rhombohedral RbBe2ScCl8 (R-3) by r2SCAN+rVV10 => heat of formation -2.07 eV atom⁻¹